First-principles data

## Al0.375Ga0.625As/Al0.25Ga0.75As on GaAs(110)
HSE06 + SOC results
conduction-band edge of the second layer above that of the first layer: -0.116 eV
valence-band edge of the first layer above that of the second layer: -0.071 eV
theoretical band gap E_g of the first layer: 1.811 eV
theoretical band gap E_g of the second layer: 1.624 eV